Simulation summary

crystal  case  method  remark  result
TiN(100) (clean surface)  MoCl5 adsorbed on a full inhibitor layer of 2,2,6,6-tetramethyl-3,5-heptanedione (enol) (bound by Hthd → C11H19O2* + ½ H2; 1.7 per nm²), 1.78 nm² cell, gas at 10 Pa  transition-state theory on r2SCAN+rVV10  not checked against measurements; with estimated vibrations  log10 of the equilibrium fractional coverage by the intact molecule, ignoring reactions (400 °C) 0.0
bare Ru(0001)  reaction [C4H10Si]* + Ru(tmm)(CO)3 → [C4H10Si]Ru(tmm)(CO)2* + CO (Ru(tmm)(CO)3 = tricarbonyl(trimethylenemethane)ruthenium) at a full inhibitor layer of butylsilane (bound by SiH3(nBu) → SiC4H10* + H2; 6.3 per nm²), 1.57 nm² cell, gas at 10 Pa  transition-state theory on optB88-vdW//r2SCAN+rVV10  not checked against measurements; from a constrained structure, not a true saddle; the reference layer relaxed to a lower form; with estimated vibrations  log10 of the rate constant of the reaction from the adsorbed state in s⁻¹ (250 °C) -76.0
clean Cu(111) surface  Co(CO)3(NO) adsorbed on a full inhibitor layer of aniline (bound by aniline → C6H6N* + ½ H2; 5.4 per nm²), 1.48 nm² cell, gas at 10 Pa  transition-state theory on r2SCAN+rVV10  not checked against measurements; with estimated vibrations  log10 of the equilibrium fractional coverage by the intact molecule, ignoring reactions (250 °C) -10.8
hexagonal La$_{2}$O$_{3}$(0001) surface with a hydroxyl density of 10.0 OH/nm²  tricarbonyl(trimethylenemethane)ruthenium adsorbed, 1.20 nm² cell  r2SCAN+rVV10  not checked against measurements; includes a rearrangement of the surface; the slab has a lower form; the surface has many forms, and lower ones may exist  molecular adsorption energy (negative if bound) -0.76 eV
amorphous TiO$_{2}$ surface with an OH density of 4.1 nm⁻²  reaction O-[C3H9Si]* + TiCl4 → O-TiCl3* + [C3H9Si]Cl at a full inhibitor layer of (dimethylamino)trimethylsilane (bound by SiMe3(NMe2) + H* → SiC3H9* + C2H7N; 3.4 per nm²), 1.46 nm² cell  r2SCAN+rVV10  one patch of a glass that a learned potential made  Bader charge of the reacting O atom at the transition state -1.22 e; Bader charge of the reacting Si atom at the transition state 2.92 e; Bader charge of the reacting Ti atom at the transition state 2.16 e; Bader charge of the reacting Cl atom at the transition state -0.66 e
amorphous Al$_{2}$O$_{3}$ surface with an OH density of 7.2 nm⁻²  reaction MoCl5 → MoCl4* + Cl* at a full inhibitor layer of FC6H4NH2 (bound by FC6H4NH2 + OH* → C6H5NF* + H2O; 3.6 per nm²), less one molecule per cell,, 1.11 nm² cell, gas at 10 Pa  transition-state theory on rev-vdW-DF2//r2SCAN+rVV10  not checked against measurements; an unconfirmed saddle; one patch of a glass that a learned potential made; the slab has a lower form; with estimated vibrations  log10 of the rate constant of the reaction from the adsorbed state in s⁻¹ (400 °C) 6.8
amorphous SiO2 with 4.1 OH per nm²  bis(cyclopentadienyl)nickel adsorbed, 1.45 nm² cell  transition-state theory on optB88-vdW//r2SCAN+rVV10  not checked against measurements; one patch of a glass that a learned potential made; the slab has a lower form  Arrhenius activation energy of molecular desorption (250 °C) 0.92 eV; log10 of the rate constant of molecular desorption in s⁻¹ (150 °C) 5.3; log10 of the rate constant of molecular desorption in s⁻¹ (250 °C) 7.4; log10 of the rate constant of molecular desorption in s⁻¹ (350 °C) 8.8; log10 of the rate constant of molecular desorption in s⁻¹ (450 °C) 9.8
clean Mo(110) surface  Mo(CO)6 adsorbed on a full inhibitor layer of benzenethiol (bound by PhSH → C6H5S* + ½ H2; 2.0 per nm²), less one molecule per cell,, 1.54 nm² cell, gas at 10 Pa  transition-state theory on rev-vdW-DF2//r2SCAN+rVV10  not checked against measurements; the adsorbed molecule has taken so much charge that it has all but reacted; with estimated vibrations  log10 of the equilibrium fractional coverage by the intact molecule, ignoring reactions (250 °C) 0.0
amorphous HfO$_{2}$ slab with a coverage of 6.7 OH nm⁻², holding the O-Ru(PhEt)(Et-chd·H)* complex from addition of Ru(PhEt)(Et-chd) to O-H*  reaction Ru(PhEt)(Et-chd·H)* + H2 → RuH(PhEt)(Et-chd·H)* + H* (with that H on an atom that held the fragment), 1.19 nm² cell  rev-vdW-DF2//r2SCAN+rVV10  not checked against measurements; a lower path may exist; one patch of a glass that a learned potential made; the precursor's own reaction is doubtful  activation barrier (from the adsorbed state) 1.36 eV; transition-state energy (relative to the separated reactants) 1.21 eV
disordered RuO2 layer on Ru(0001), with 3.8 OH per nm² (a model of ruthenium's native oxide), carrying the product of O-H* + Mo(NMe2)4 → O-Mo(NMe2)3* + HNMe2  reaction Mo(NMe2)3* + H2 → MoH(NMe2)2* + HNMe2, 1.57 nm² cell, gas at 10 Pa  transition-state theory on r2SCAN+rVV10  not checked against measurements; one patch of a glass that a learned potential made; the precursor's own reaction is doubtful  log10 of the rate constant of desorption of the gaseous product in s⁻¹ (250 °C) 10.8; log10 of the reaction probability per collision (250 °C) -19.3
clean W(110) surface  dimethylbis(methylcyclopentadienyl)hafnium adsorbed on a full inhibitor layer of acetylacetone (enol) (bound by Hacac → C5H7O2* + ½ H2; 2.7 per nm²), 1.48 nm² cell  transition-state theory on r2SCAN+rVV10  not checked against measurements; with estimated vibrations  Arrhenius activation energy of molecular desorption (250 °C) 0.58 eV; log10 of the prefactor of molecular desorption in s⁻¹ (250 °C) 18.4; log10 of the rate constant of molecular desorption in s⁻¹ (150 °C) 11.4; log10 of the rate constant of molecular desorption in s⁻¹ (250 °C) 12.7
Si(100)-(2×1), with one H on each dimer atom, carrying the product of Si-H* + Ru(cymene)(chd) → Si-Ru(cymene)(chd·H)*  reaction Ru(cymene)(chd·H)* + H2 → Ru(chd·H)(H2)* + cymene (with further changes of bonds), 1.18 nm² cell, gas at 10 Pa  transition-state theory on ωB97M-V//r2SCAN+rVV10  not checked against measurements; a lower path may exist; other bonds change too; the precursor's own reaction is doubtful; with estimated vibrations  log10 of the net rate per site in s⁻¹, ignoring competing reactions (150 °C) -11.9; log10 of the net rate per site in s⁻¹, ignoring competing reactions (250 °C) -8.8; log10 of the net rate per site in s⁻¹, ignoring competing reactions (350 °C) -6.8; log10 of the net rate per site in s⁻¹, ignoring competing reactions (450 °C) -5.2
native oxide of tungsten, modeled as amorphous WO$_{3}$ with 4.1 OH per nm²  reaction Ru(tmm)(CO)3 → Ru(tmm)(CO)2* + CO (Ru(tmm)(CO)3 = tricarbonyl(trimethylenemethane)ruthenium) at a full inhibitor layer of 3-hexyne (bound by hexyne + H* → C6H11*; 2.7 per nm²), 1.46 nm² cell  rev-vdW-DF2//r2SCAN+rVV10  not checked against measurements; from a constrained structure, not a true saddle; one patch of a glass that a learned potential made  transition-state energy (relative to the separated reactants) 1.80 eV; activation barrier (from the adsorbed state) 2.37 eV; shift of the transition-state energy by the inhibitor (inhibited less uninhibited surface, each at its best site) 0.73 eV
hydroxylated wurtzite ZnO(0001), with 5.6 bridging OH per nm²  reaction HfCl4 → HfCl3* + Cl* at a full inhibitor layer of (dimethylamino)trimethylsilane (bound by SiMe3(NMe2) + H* → SiC3H9* + C2H7N; 2.8 per nm²), less one molecule per cell,, 1.44 nm² cell, gas at 10 Pa  transition-state theory on rev-vdW-DF2//r2SCAN+rVV10  not checked against measurements; the polar slab has an unscreened field; with estimated vibrations  log10 of the rate constant of the reaction from the adsorbed state in s⁻¹ (250 °C) 7.6
clean Ir(111) surface  bis(ethylcyclopentadienyl)ruthenium adsorbed on a full inhibitor layer of aniline (bound by aniline → aniline*; 1.3 per nm²), less one molecule per cell,, 1.59 nm² cell  r2SCAN+rVV10  not checked against measurements  molecular adsorption energy (negative if bound) -1.35 eV
bare (010) surface plane of NiSi (Pnma indexing, shortest cell edge along b)  reaction Hf(NEtMe)4 → C12H31HfN4* + H* (by C-H scission; Hf(NEtMe)4 = tetrakis(ethylmethylamido)hafnium), 2.26 nm² cell, gas at 10 Pa  transition-state theory on optB88-vdW//r2SCAN+rVV10  r2SCAN+rVV10 missed its lab check on sticking probabilities; assumes that the H is carried off; the slab has a lower form; with estimated vibrations  log10 of the net rate per site in s⁻¹, ignoring competing reactions (150 °C) 0.6; log10 of the net rate per site in s⁻¹, ignoring competing reactions (250 °C) 3.0; log10 of the net rate per site in s⁻¹, ignoring competing reactions (350 °C) 2.6; log10 of the net rate per site in s⁻¹, ignoring competing reactions (450 °C) 1.1
clean Co(0001) surface  reaction Co(CO)3(NO) → Co(CO)3* + NO*, 0.84 nm² cell, gas at 10 Pa  transition-state theory on optB88-vdW//r2SCAN+rVV10  r2SCAN+rVV10 missed its lab check on sticking probabilities; with estimated vibrations  log10 of the rate constant of the reaction from the adsorbed state in s⁻¹ (250 °C) 9.3
a-Si$_{3}$N$_{4}$ surface bearing 4.3 NH$_{2}$ groups and 4.3 NH groups per nm²  HfCl4 adsorbed on a full inhibitor layer of pinacolborane (bound by HBpin + H* → BC6H12O2* + H2; 1.7 per nm²), less one molecule per cell,, 1.16 nm² cell  transition-state theory on r2SCAN+rVV10  not checked against measurements; one patch of a glass that a learned potential made; the slab has a lower form; with estimated vibrations  Arrhenius activation energy of molecular desorption (250 °C) 2.06 eV; log10 of the prefactor of molecular desorption in s⁻¹ (250 °C) 19.2; log10 of the rate constant of molecular desorption in s⁻¹ (150 °C) -5.4; log10 of the rate constant of molecular desorption in s⁻¹ (250 °C) -0.7; log10 of the rate constant of molecular desorption in s⁻¹ (350 °C) 2.5
Cu2O(100) with 5.6 bridging OH per nm² (a model of copper's native oxide), carrying the product of Ru(C6H6)(chd) → C12H13Ru* + H* (by C-H scission, and then H2O leaves to the gas, taking the surface's OH with it)  reaction Ru(chd)(C6H5)* + H2 → Ru(C6H5)(H2)* + chd (with the co-reactant's H-H bond parted), 1.43 nm² cell, gas at 10 Pa  transition-state theory on rev-vdW-DF2//r2SCAN+rVV10  not checked against measurements; the precursor's own reaction is doubtful; with estimated vibrations  Arrhenius activation energy of desorption of the gaseous product (250 °C) 0.53 eV; log10 of the rate constant of desorption of the gaseous product in s⁻¹ (250 °C) 11.0
hydroxylated monoclinic ZrO2(-111), with 4.5 bridging OH per nm²  tetrakis(dimethylamido)zirconium adsorbed on a full inhibitor layer of acetylacetone (enol) (bound by Hacac + OH* → C5H7O2* + H2O; 3.0 per nm²), less one molecule per cell,, 1.33 nm² cell  HSE06-D3(BJ)//r2SCAN+rVV10  not checked against measurements; the reference layer relaxed to a lower form  molecular adsorption energy (negative if bound) -1.19 eV
(0001)-oriented 4H-SiC whose topmost Si atoms each carry one OH  tetrakis(tert-butoxo)hafnium adsorbed, 1.80 nm² cell  HSE06-D3(BJ)//r2SCAN+rVV10  not checked against measurements; on the hexagonally stacked one of this polytype's two terraces  molecular adsorption energy (negative if bound) -0.89 eV